| Compound | Space group | Method | Result |
|---|---|---|---|
| BaMgSbH | P3m1 | r2SCAN+rVV10 | shear modulus μ 26.8 GPa; Young's modulus of elasticity 64.8 GPa; Poisson ratio 0.21; crystal density 4.66 g/cm^3; bulk modulus of elasticity 34.1 GPa; universal anisotropy index A^U 1.0 |
| FrP$_{3}$O$_{8}$ | P$\bar{3}$ | r2SCAN | average Bader charge of Fr 0.93 e; average Bader charge of P 3.89 e; average Bader charge of O -1.58 e |